{"compound": "amorphous Al2O3 on amorphous InGa3Zn2O8", "system": "O atom (bonded to 3 Al at 1.77 to 2.01 Å; 4.1 Å from the defect's centre; 4.1 Å into the amorphous Al2O3 from the other interface) at an O vacancy (charge +2; 5.2 Å into the amorphous Al2O3 from the interface) in a stack", "method": "HSE06 ΔSCF", "remark": "atoms' shifts narrowly missed their lab check; one small model of the interface", "O 1s BE shift (reference: mean peak position inside the amorphous Al2O3, defect absent) [eV]": 0.51}
{"compound": "amorphous In-Zn mixed oxide with a molar In-to-Zn ratio of 1:2", "system": "O atom (neighbours In at 2.05 Å (which has 4 O), In at 2.15 Å (5 O), In at 2.27 Å (5 O); 2.35 Å from the defect) at an O vacancy (charge +2; the missing O was bonded to 2 In and 2 Zn; nearest metals Zn at 2.2 Å, In at 2.5 Å, Zn at 2.6 Å, In at 2.6 Å and Zn at 3.3 Å)", "method": "HSE06 ΔSCF on r2SCAN geometries", "remark": "not checked against measurements; a learned potential made the glass; without the cell's charged background, about 0.2 eV higher per unit of positive charge", "O 1s XPS binding energy shift vs. the mean over O atoms in the defect-free film [eV]": 0.06}
{"compound": "hydroxylated α-Al2O3(0001), with 15.3 bridging OH per nm²", "system": "surface O atom (bonded to 2 Al, and to Ga of the adsorbate; accepting an H bond from O; level with the adsorbate-free surface's top heavy atom) beside the adsorbed product of the step O-H* + GaMe3 → O-GaMe2* + CH4, coverage 0.73 per nm²", "method": "HSE06 ΔSCF on r2SCAN+rVV10 geometries", "remark": "its lab check passed, but had no case like this; the product may have lower forms", "oxygen 1s core-electron binding energy shift (ΔCEBE) from the same level in the substrate [eV]": -0.45}
{"compound": "o-phase Hf0.5Zr0.5O2(100) on an amorphous SiO2 layer", "system": "O atom (bonded to 2 Zr at 2.12 to 2.29 Å and 2 Hf at 2.16 to 2.18 Å; 2.5 Å from the defect's centre; 5.2 Å into the orthorhombic Hf0.5Zr0.5O2 from the interface) at an O vacancy (charge 0; 4.5 Å into the orthorhombic Hf0.5Zr0.5O2 from the interface) in a stack", "method": "PBEsol ΔSCF on HSE06 geometries", "remark": "atoms' shifts narrowly missed their lab check; one small model of the interface; the alloy is an ordered stand-in", "O 1s core-level shift relative to the same atom in the defect-free structure [eV]": 0.01, "initial-state term of ΔE_B(O 1s) relative to the same atom in the defect-free model [eV]": 0.10, "ΔE_B^final(O 1s), screening term only, vs. the same atom without the defect [eV]": -0.09}
{"compound": "Ti3AlC(001)/m-HfO2(001)/Ti3AlC(001) stack", "system": "O atom (bonded to 2 Hf at 2.01 to 2.02 Å and 1 Ti at 2.13 Å; 2.9 Å from the defect's centre; 2.1 Å into the monoclinic HfO2(001) from the electrode's outer plane) at interstitial C (0.5 Å outside the electrode's outer plane) in a stack", "method": "LAK ΔSCF on r2SCAN geometries", "remark": "atoms' shifts narrowly missed their lab check; one small model of the interface; the stack's own moments are left out; the shift's zero is unsure by a few tenths of an eV", "binding-energy shift of the O 1s photoelectron line from its mean position in defect-free m-HfO2(001) at 3–5.5 Å from the metal [eV]": -0.99}
{"compound": "HfO2 on InGa3Zn2O8 (both amorphous)", "system": "O atom (bonded to 1 H at 0.98 Å and 2 Hf at 2.11 to 2.18 Å; bonded to the added H; 5.2 Å into the amorphous HfO2 from the interface) at interstitial H (charge +1; 5.7 Å into the amorphous HfO2 from the interface) in a stack", "method": "HSE06 ΔSCF", "remark": "atoms' shifts narrowly missed their lab check; one small model of the interface; includes a wider rearrangement of the stack", "O 1s BE shift (reference: mean peak position inside the amorphous HfO2, defect absent) [eV]": 1.59}
{"compound": "monoclinic HfO2(010) between W(110) electrodes with 5.6 more O per nm²", "system": "O atom (bonded to 1 W at 1.99 Å and 2 Hf at 2.09 to 2.14 Å; 2.2 Å from the defect's centre; 2.1 Å into the monoclinic HfO2(010) from the electrode's outer plane) at an O vacancy (1.8 Å into the monoclinic HfO2(010) from the electrode's outer plane) in a stack", "method": "r2SCAN ΔSCF", "remark": "atoms' shifts narrowly missed their lab check; one small model of the interface", "O 1s core-level shift relative to the same atom in the defect-free structure [eV]": -0.56}
{"compound": "1.5% biaxially compressed SiO2/Si(001)", "system": "O atom (bonded to 2 Si at 1.60 to 1.71 Å with an angle of 140°; 3.0 Å from the defect's centre; 1.8 Å into the amorphous SiO2 from the interface) at interstitial O (charge -1; spin moment 1 μB; 4.1 Å into the amorphous SiO2 from the interface) in a stack", "method": "PBEsol ΔSCF on HSE06 geometries", "remark": "atoms' shifts narrowly missed their lab check; one small model of the interface; the mean of any spin-split line; includes a wider rearrangement of the stack; atoms move off their sites; a lower structure may be missing; not converged with the cell's size", "O 1s core-level shift relative to the same atom in the defect-free structure [eV]": -1.65}